First-principles data

formula & system & functional & remark & result \\
\hline
amorphous Si3N4 with surface densities of 4.3 NH2 and 4.3 NH per nm² & reaction [C8H17O3P]H* + RuO4 → [C8H17O3P]ORuO2(OH)* at a full inhibitor layer of octylphosphonic acid (bound by OctPO3H2 + NH2* → PC8H18O3* + NH3; 4.3 per nm²), less one molecule per cell,, supercell area 1.16 nm², p_gas = 10 Pa & transition-state theory on HSE06-D3(BJ)//r2SCAN+rVV10 & not checked against measurements; an unconfirmed saddle; its edge-sharing tetrahedra may be unusually reactive; its electronic state is in doubt; one patch of a glass that a learned potential made; the reference layer relaxed to a lower form; the slab has a lower form; with estimated vibrations & Arrhenius activation energy Ea with the adsorbed state as initial state, T = 250 °C 0.88 eV; log k (base 10, k in s⁻¹) for the surface reaction from the adsorbed state at 250 °C 3.5; log10(k_rev/s⁻¹) at 250 °C -12.6; log10 of the reactive sticking coefficient at 250 °C -9.4 \\
Si(100)-(2×1), with one H on each dimer atom & reaction EtOH → OEt* + H* (by O-H scission, opening one of the surface's Si-Si bonds; EtOH = ethanol), 1.18 nm² cell, gas at 10 Pa & transition-state theory on optB88-vdW//r2SCAN+rVV10 & r2SCAN+rVV10 missed its lab check on sticking probabilities & Arrhenius activation energy Ea with the adsorbed state as initial state, T = 250 °C 1.06 eV; log k (base 10, k in s⁻¹) for the surface reaction from the adsorbed state at 250 °C 1.4; log10(k_rev/s⁻¹) at 250 °C -4.9; log10 of the reactive sticking coefficient at 250 °C -11.3 \\
clean W(110) & reaction C2H3O2* + NH3 → AcOH + NH2* at a full inhibitor layer of acetic acid (bound by AcOH → C2H3O2* + ½ H2; 7.4 per nm²), supercell area 1.48 nm², p_gas = 10 Pa & transition-state theory on optB88-vdW//r2SCAN+rVV10 & r2SCAN+rVV10 missed its lab check on layers' densities and losses & Arrhenius activation energy Ea with the adsorbed state as initial state, T = 250 °C 1.67 eV; log k (base 10, k in s⁻¹) for the surface reaction from the adsorbed state at 250 °C -6.1; log10(k_rev/s⁻¹) at 250 °C 9.4; log10 of the reactive sticking coefficient at 250 °C -18.7 \\
amorphous TiO2 film surface with an areal OH density of 4.1/nm² & reaction O-H* + SiMe2(NMe2)2 → O-SiMe2(NMe2)* + HNMe2 (SiMe2(NMe2)2 = bis(dimethylamino)dimethylsilane), supercell area 1.46 nm², p_gas = 10 Pa & transition-state theory on HSE06-D3(BJ)//r2SCAN+rVV10 & r2SCAN+rVV10 missed its lab check on sticking probabilities; one patch of a glass that a learned potential made; the saddle may be that of another motion & Arrhenius activation energy Ea with the adsorbed state as initial state, T = 250 °C 0.29 eV; log k (base 10, k in s⁻¹) for the surface reaction from the adsorbed state at 250 °C 8.7; log10(k_rev/s⁻¹) at 250 °C -2.2; log10 of the reactive sticking coefficient at 250 °C -0.9 \\
model native oxide of Mo: a-MoO3, 4.1 OH nm⁻² & reaction O-H* + MoO2Br2 → O-MoO2Br* + HBr, supercell area 1.46 nm², p_gas = 10 Pa & transition-state theory on optB88-vdW//r2SCAN+rVV10 & r2SCAN+rVV10 missed its lab check on sticking probabilities; an upper limit; from a constrained structure, not a true saddle; one patch of a glass that a learned potential made; with estimated vibrations & Arrhenius activation energy Ea with the adsorbed state as initial state, T = 250 °C 0.95 eV; log k (base 10, k in s⁻¹) for the surface reaction from the adsorbed state at 250 °C 3.6; log10 of the reactive sticking coefficient at 250 °C -5.6 \\
bare Mo(110) & reaction Hf(NMe2)4 → C8H23HfN4* + H* (by C-H scission; Hf(NMe2)4 = tetrakis(dimethylamido)hafnium) at a full inhibitor layer of ethanol (bound by EtOH → C2H5O* + ½ H2; 5.9 per nm²), 1.54 nm² cell, gas at 10 Pa & transition-state theory on rev-vdW-DF2//r2SCAN+rVV10 & not checked against measurements; an unconfirmed saddle; with estimated vibrations & Arrhenius activation energy Ea with the adsorbed state as initial state, T = 250 °C 1.61 eV; log k (base 10, k in s⁻¹) for the surface reaction from the adsorbed state at 250 °C -6.4; log10(k_rev/s⁻¹) at 250 °C 5.1; log10 of the reactive sticking coefficient at 250 °C -21.2 \\
methyl-terminated amorphous SiO2 with residual OH (2.8 Si-CH3 and 1.4 OH per nm²), a model of SiOCH & reaction O-H* + Ru(EtCp)2 → O-Ru(EtCp)* + EtCpH (Ru(EtCp)2 = bis(ethylcyclopentadienyl)ruthenium) at a full inhibitor layer of butanoic acid (bound by nPrCOOH + OH* → C4H7O2* + H2O; 0.7 per nm²), supercell area 1.45 nm², p_gas = 10 Pa & transition-state theory on HSE06-D3(BJ)//r2SCAN+rVV10 & not checked against measurements; one patch of a glass that a learned potential made; the slab may have a lower form; with estimated vibrations & Arrhenius activation energy Ea with the adsorbed state as initial state, T = 250 °C 2.51 eV; log k (base 10, k in s⁻¹) for the surface reaction from the adsorbed state at 250 °C -11.0; log10(k_rev/s⁻¹) at 250 °C 8.4; −kB d ln k_des/d(1/T) of the gaseous product at 250 °C 1.20 eV; log10 k in s⁻¹ for the product desorption step at 250 °C 7.6; log10 of the reactive sticking coefficient at 250 °C -23.7 \\
clean Ru(0001) & reaction MoCl5 → MoCl4* + Cl* at a full inhibitor layer of butanal (bound by butanal → C4H7O* + ½ H2; 3.8 per nm²), less one molecule per cell,, supercell area 1.57 nm², p_gas = 10 Pa & transition-state theory on r2SCAN+rVV10 & not checked against measurements; from a constrained structure, not a true saddle; the inhibitors move aside, over an unknown barrier; with estimated vibrations & Arrhenius activation energy Ea with the adsorbed state as initial state, T = 400 °C 0.18 eV; log₁₀ of the Arrhenius prefactor for the surface reaction starting from the adsorbed state, in s⁻¹, at 400 °C 13.2; log k (base 10, k in s⁻¹) for the surface reaction from the adsorbed state at 400 °C 11.8; log10(k_rev/s⁻¹) at 400 °C 11.7; log10 of the forward rate per site in s⁻¹ at 400 °C, ignoring the reverse reaction 4.1 \\